First-principles data

DD-r2SCANH predicts that In3AlS6 in Cm, No. 8 has a calculated band gap of 1.9 eV.
DD-RSH-CAM predicts that stannite Cu2ZnSiTe4 in I-42m, No. 121 (at 3 GPa) has a calculated band gap of 1.3 eV. In the lab, Cu2ZnSiTe4 (stannite, I-42m) at ambient pressure shows a band gap of 1.47 eV (300 K, direct).
DFT-r2SCAN gives HfVSi2O7 in C2, No. 5 (at 3 GPa) a calculated band gap of 1.8 eV.
DD-PBE0 predicts that SrCl4 in P-1, No. 2 has a calculated band gap of 5.3 eV.